According to r2SCAN+D3(BJ), tetragonal Ca₃SbBr₂Cl (space group P4/mmm) has an average high-frequency dielectric constant of 4.459, a long-wavelength index of refraction (isotropic average) of 2.112 and a signed birefringence (nε − nω) of 0.042.
According to DFT-PBEsol, orthorhombic CdCa₂Te₂S (space group Immm) has a wavenumber of the lowest-lying optical phonon at the Brillouin zone centre (negative if imaginary) of -79.59 1/cm, an average high-frequency dielectric constant of 7.887 and a long-wavelength index of refraction (isotropic average) of 2.808.